otherwise H-covered Si(111), reaction Ge2H6(g) → Ge2H5* + H* (dissociative adsorption) at two neighbouring top atoms (bare Si and bare Si), 1.15 nm² cell by transition-state theory on rev-vdW-DF2//r²SCAN+rVV10 (remark: r2SCAN+rVV10 missed its lab check on barriers) => decadic logarithm of the rate per available site in 1/s, from the gas phase over the barrier, at 1 Torr and 600 °C 4.2, decadic logarithm of the rate per available site in 1/s, from the gas phase over the barrier, at 1 Torr and 800 °C 3.8, decadic logarithm of the rate per available site in 1/s, from the gas phase over the barrier, at 1 Torr and 1000 °C 3.5, log10 of the rate constant in s⁻¹ from the adsorbed state at 400 °C 11.5, log10 of the rate constant in s⁻¹ from the adsorbed state at 600 °C 11.7, log10 of the rate constant in s⁻¹ from the adsorbed state at 800 °C 11.7
clean Si(001) 2×1 surface terminated by two atomic layers of Ge, reaction Si2H6(g) → SiH3* + SiH3* (dissociative adsorption; the two halves go to neighbouring atoms of two dimers in one row) at whichever two nearby dimer atoms give the lowest path (bare Ge and bare Ge), 2.36 nm² cell by transition-state theory on r²SCAN+rVV10 (remark: this method missed its lab check on barriers) => decadic logarithm of the rate per available site in 1/s, from the gas phase over the barrier, at 1 Torr and 400 °C -1.6, decadic logarithm of the rate per available site in 1/s, from the gas phase over the barrier, at 1 Torr and 600 °C -0.9, decadic logarithm of the rate per available site in 1/s, from the gas phase over the barrier, at 1 Torr and 800 °C -0.4, decadic logarithm of the rate per available site in 1/s, from the gas phase over the barrier, at 1 Torr and 1000 °C 0.0, log10 of the rate constant in s⁻¹ from the adsorbed state at 400 °C 5.1, log10 of the rate constant in s⁻¹ from the adsorbed state at 600 °C 6.6
clean Si(001)-2×1, with one Sn atom in the nearest like top site that isn't bonded to the site, reaction SiH3CH3(g) → SiH2CH3* + H* (dissociative adsorption) at the two atoms of one dimer (bare Si and bare Si), 2.36 nm² cell by transition-state theory on HSE06-D3(BJ)//r²SCAN+rVV10 (remark: r2SCAN+rVV10 missed its lab check on barriers) => decadic logarithm of the rate per available site in 1/s, from the gas phase over the barrier, at 1 Torr and 400 °C 4.0, decadic logarithm of the rate per available site in 1/s, from the gas phase over the barrier, at 1 Torr and 600 °C 3.6, decadic logarithm of the rate per available site in 1/s, from the gas phase over the barrier, at 1 Torr and 800 °C 3.4, decadic logarithm of the rate per available site in 1/s, from the gas phase over the barrier, at 1 Torr and 1000 °C 3.2, log10 of the rate constant in s⁻¹ from the adsorbed state at 400 °C 9.3, log10 of the rate constant in s⁻¹ from the adsorbed state at 600 °C 10.0
β-Si₃N₄(0001) slab capped with 6.0 NH₂/nm² and 6.0 NH/nm², etch step (*N)2(*NH)Si(OH) + HF(g) → (*N)(*NH)SiF(OH) + *NH (HF breaking the Si-N back bond (to *N)), 1.50 nm² cell by transition-state theory on rev-vdW-DF2//r²SCAN+rVV10 (remark: r2SCAN+rVV10 missed its lab check on barriers; a higher saddle may lie on the way) => log base 10 of the number of barrier crossings per second per open site from the gas at 250 °C and 1 Torr -9.6, log base 10 of the number of barrier crossings per second per open site from the gas at 600 °C and 1 Torr -4.7, log10 of the rate constant in s⁻¹ for reaction from the adsorbed state at 25 °C -19.6, log10 of the rate constant in s⁻¹ for reaction from the adsorbed state at 250 °C -5.8, log10 of the rate constant in s⁻¹ for reaction from the adsorbed state at 600 °C 1.5
2×1-reconstructed clean Ge(001), reaction AsH3(g) → AsH2* + H* (dissociative adsorption) at neighbouring atoms of two dimers in one row (bare Ge and bare Ge), 2.56 nm² cell by transition-state theory on RPBE//r²SCAN+rVV10 (remark: r2SCAN+rVV10 missed its lab check on barriers) => decadic logarithm of the rate per available site in 1/s, from the gas phase over the barrier, at 1 Torr and 300 °C -0.5, decadic logarithm of the rate per available site in 1/s, from the gas phase over the barrier, at 1 Torr and 400 °C -0.1, decadic logarithm of the rate per available site in 1/s, from the gas phase over the barrier, at 1 Torr and 500 °C 0.2
a-SiO₂ surface, F surface density 4.1 nm⁻², etch step (*O)2SiF2 + Cl(g) → (*O)SiClF2 + *O• (Cl• breaking the Si-O back bond, from the Si side; once the site has reacted with 1 HF), at a site where one Si atom starts bonded to F at 1.56, F at 1.57, O at 1.60, O at 1.60 Å, 1.45 nm² cell by transition-state theory on ωB97M-V//r²SCAN+rVV10 with a CCSD(T) cluster correction (remark: this method missed its lab check on barriers; one patch of a glass that a learned potential made; one site of one small amorphous model; semilocal DFT tends to lower or remove radicals' barriers; the surface is metastable, as it has a lower form; without the halogen atom's spin-orbit coupling) => log10 of the rate in s⁻¹ at which a free site reacts over the barrier with the gas at 1 Torr, 25 °C -21.8, log10 of the rate in s⁻¹ at which a free site reacts over the barrier with the gas at 1 Torr, 250 °C -10.8, log10 of the rate in s⁻¹ at which a free site reacts over the barrier with the gas at 1 Torr, 600 °C -5.0
AlN(0001)-(2×2):H with N adatoms, reaction In(CH3)3(g) + H* → In(CH3)2* + CH4(g) (exchange with a surface group; the molecule's C atom bonds to the surface group's H atom, and the rest of the molecule stays on the surface) at a surface N adatom, 1.00 nm² cell by transition-state theory on rev-vdW-DF2//r²SCAN+rVV10 (remark: not checked against measurements; a higher saddle may lie on the way) => decadic logarithm of the rate per available site in 1/s, from the gas phase over the barrier, at 1 Torr and 1100 °C -1.3, decadic logarithm of the rate per available site in 1/s, from the gas phase over the barrier, at 1 Torr and 1350 °C -0.9, decadic logarithm of the rate per available site in 1/s, from the gas phase over the barrier, at 1 Torr and 1600 °C -0.6, log10 of the rate constant in s⁻¹ from the adsorbed state at 1100 °C 7.8, log10 of the rate constant in s⁻¹ from the adsorbed state at 1350 °C 8.5, log10 of the rate constant in s⁻¹ from the adsorbed state at 1600 °C 9.1
monolayer h-BN, reaction HfCl4 → HfCl3* + Cl* (dissociative adsorption), 1.35 nm² cell by transition-state theory on HSE06-D3(BJ)//r²SCAN+rVV10 (remark: r2SCAN+rVV10 missed its lab check on barriers; the saddle may be that of another motion) => decadic logarithm of the rate of passage over the barrier (s⁻¹ per empty site) starting from gas at 1 Torr and 100 °C -30.8, decadic logarithm of the rate of passage over the barrier (s⁻¹ per empty site) starting from gas at 1 Torr and 200 °C -24.3, decadic logarithm of the rate of passage over the barrier (s⁻¹ per empty site) starting from gas at 1 Torr and 300 °C -20.0, decadic logarithm of the rate of passage over the barrier (s⁻¹ per empty site) starting from gas at 1 Torr and 400 °C -17.0, log10 of the rate constant (s⁻¹) for reaction from the adsorbed state at 100 °C -25.5, log10 of the rate constant (s⁻¹) for reaction from the adsorbed state at 200 °C -17.8
α-AlF₃ (011̄2) surface with one additional AlF₃ unit on it, ligand transfer F* + BBr3 → Br* + BFBr2, which hands Br to the added Al atom (originally bonded to 5 F), 1.92 nm² cell by transition-state theory on ωB97M-V//r²SCAN+rVV10 (remark: r2SCAN+rVV10 missed its lab check on barriers; the barrier may be largely the molecule's release from another site) => log10 of the rate in s⁻¹ at which a free site reacts over the barrier with the gas at 1 Torr, 150 °C -1.6, log10 of the rate in s⁻¹ at which a free site reacts over the barrier with the gas at 1 Torr, 250 °C -1.3, log10 of the rate in s⁻¹ at which a free site reacts over the barrier with the gas at 1 Torr, 350 °C -1.0, log10 of the rate constant (s⁻¹) from the adsorbed state at 150 °C 2.2, log10 of the rate constant (s⁻¹) from the adsorbed state at 250 °C 4.0, log10 of the rate constant (s⁻¹) from the adsorbed state at 350 °C 5.3
H-terminated Si₀.₇₅Ge₀.₂₅(001)-(2×1) apart from the reaction site, reaction SiH2Cl2(g) → SiH2Cl* + Cl* (dissociative adsorption) at the two atoms of one dimer (bare Si and bare Si), 2.41 nm² cell by transition-state theory on RPBE//r²SCAN+rVV10 (remark: r2SCAN+rVV10 missed its lab check on barriers; one random arrangement of the alloy) => decadic logarithm of the rate per available site in 1/s, from the gas phase over the barrier, at 1 Torr and 400 °C -0.9, decadic logarithm of the rate per available site in 1/s, from the gas phase over the barrier, at 1 Torr and 600 °C -0.3, decadic logarithm of the rate per available site in 1/s, from the gas phase over the barrier, at 1 Torr and 800 °C 0.1, decadic logarithm of the rate per available site in 1/s, from the gas phase over the barrier, at 1 Torr and 1000 °C 0.4
otherwise H-covered 4H-SiC(000-1), reaction C2H4(g) → C2H4* (addition to dangling bonds; one C atom bonds to each site) at two neighbouring top atoms (bare C and bare C), 0.98 nm² cell by transition-state theory on rev-vdW-DF2//r²SCAN+rVV10 (remark: r2SCAN+rVV10 missed its lab check on barriers; a spin crossing wasn't calculated; its electronic state is in doubt) => decadic logarithm of the rate per available site in 1/s, from the gas phase over the barrier, at 1 Torr and 1100 °C 3.2, decadic logarithm of the rate per available site in 1/s, from the gas phase over the barrier, at 1 Torr and 1350 °C 3.2, decadic logarithm of the rate per available site in 1/s, from the gas phase over the barrier, at 1 Torr and 1600 °C 3.2
NiO (100) surface, no adsorbates, etch step CF4(g) → CF3 (on 1 Ni and 1 O) + F (on 1 Ni) (CF4 breaking its C-F bond), 1.38 nm² cell by transition-state theory on RPBE//r²SCAN+rVV10 (remark: not checked against measurements; its electronic state is in doubt; no Hubbard U) => log10 of the rate in s⁻¹ at which a free site reacts over the barrier with the gas at 1 Torr, 25 °C -43.1, log10 of the rate in s⁻¹ at which a free site reacts over the barrier with the gas at 1 Torr, 250 °C -23.2, log10 of the rate in s⁻¹ at which a free site reacts over the barrier with the gas at 1 Torr, 600 °C -12.4
amorphous InGaZnO₄ with a surface OH concentration of 6.9 per nm², reaction O-SiH2(NHtBu)* + H2O → O-SiH2(OH)* + tBuNH2 (co-reactant's ligand exchange; following O-H* + SiH2(NHtBu)2 → O-SiH2(NHtBu)* + tBuNH2; the grafted Si is bonded to one O of the surface), 1.16 nm² cell by transition-state theory on HSE06-D3(BJ)//r²SCAN+rVV10 (remark: r2SCAN+rVV10 missed its lab check on barriers; one patch of a glass that a learned potential made) => decadic logarithm of the rate per available site in 1/s, from the gas phase over the barrier, at 1 Torr and 100 °C 2.3, decadic logarithm of the rate per available site in 1/s, from the gas phase over the barrier, at 1 Torr and 200 °C 2.1, decadic logarithm of the rate per available site in 1/s, from the gas phase over the barrier, at 1 Torr and 300 °C 2.0, decadic logarithm of the rate per available site in 1/s, from the gas phase over the barrier, at 1 Torr and 400 °C 1.9, log10 of the rate constant in s⁻¹ from the adsorbed state at 100 °C 5.8, log10 of the rate constant in s⁻¹ from the adsorbed state at 200 °C 7.1
hydroxylated β-Ga₂O₃(010) with a terminal-OH coverage of 5.8 per nm² and a bridging-OH coverage of 5.8 per nm², reaction OH* + EtSH → SEt* + H2O (surface group's replacement), 1.37 nm² cell by transition-state theory on rev-vdW-DF2//r²SCAN+rVV10 (remark: not checked against measurements; the products lie above the transition state) => decadic logarithm of the rate per available site in 1/s, from the gas phase over the barrier, at 1 Torr and 100 °C 4.8, decadic logarithm of the rate per available site in 1/s, from the gas phase over the barrier, at 1 Torr and 200 °C 3.9, decadic logarithm of the rate per available site in 1/s, from the gas phase over the barrier, at 1 Torr and 300 °C 3.3, decadic logarithm of the rate per available site in 1/s, from the gas phase over the barrier, at 1 Torr and 400 °C 2.9, log10 of the rate constant in s⁻¹ from the adsorbed state at 100 °C 9.1, log10 of the rate constant in s⁻¹ from the adsorbed state at 200 °C 9.9
bare α-Al2O3(0001), etch step CH3Cl(g) → CH3 (on 1 O) + Cl (on 1 Al) (CH3Cl breaking its C-Cl bond), 1.37 nm² cell by transition-state theory on rev-vdW-DF2//r²SCAN+rVV10 (remark: not checked against measurements) => log10 of the rate in s⁻¹ at which a free site reacts over the barrier with the gas at 1 Torr, 250 °C -1.7, log10 of the rate in s⁻¹ at which a free site reacts over the barrier with the gas at 1 Torr, 600 °C -0.4, log10 of the rate constant (s⁻¹) from the adsorbed state at 25 °C -6.2, log10 of the rate constant (s⁻¹) from the adsorbed state at 250 °C 1.5, log10 of the rate constant (s⁻¹) from the adsorbed state at 600 °C 5.7
H-terminated Si₀.₂₅Ge₀.₇₅(001)-(2×1) apart from the reaction site, reaction SiH2Cl2(g) → SiH2Cl* + Cl* (dissociative adsorption) at the two atoms of one dimer (bare Si and bare Si), 2.51 nm² cell by transition-state theory on r²SCAN+rVV10 (remark: this method missed its lab check on barriers; one random arrangement of the alloy) => decadic logarithm of the rate per available site in 1/s, from the gas phase over the barrier, at 1 Torr and 300 °C 3.1, decadic logarithm of the rate per available site in 1/s, from the gas phase over the barrier, at 1 Torr and 400 °C 2.9, decadic logarithm of the rate per available site in 1/s, from the gas phase over the barrier, at 1 Torr and 500 °C 2.7, log10 of the rate constant in s⁻¹ from the adsorbed state at 300 °C 10.8, log10 of the rate constant in s⁻¹ from the adsorbed state at 400 °C 11.0, log10 of the rate constant in s⁻¹ from the adsorbed state at 500 °C 11.1
amorphous HfO2 with 6.7 F per nm², ligand transfer F* + Zn(CH3)2 → CH3* + ZnF(CH3), which hands CH3 to a top Hf atom (originally bonded to 5 F and 1 O), 1.19 nm² cell by transition-state theory on ωB97M-V//r²SCAN+rVV10 (remark: r2SCAN+rVV10 missed its lab check on barriers; a higher saddle may lie on the way; a lower path may exist; one patch of a glass that a learned potential made; the barrier may be largely the molecule's release from another site; the products lie above the transition state; the surface is metastable, as it has a lower form) => log10 of the rate in s⁻¹ at which a free site reacts over the barrier with the gas at 1 Torr, 150 °C -2.1, log10 of the rate in s⁻¹ at which a free site reacts over the barrier with the gas at 1 Torr, 250 °C -1.4, log10 of the rate in s⁻¹ at which a free site reacts over the barrier with the gas at 1 Torr, 350 °C -0.9, log10 of the rate constant (s⁻¹) from the adsorbed state at 150 °C -0.7, log10 of the rate constant (s⁻¹) from the adsorbed state at 250 °C 2.0, log10 of the rate constant (s⁻¹) from the adsorbed state at 350 °C 3.8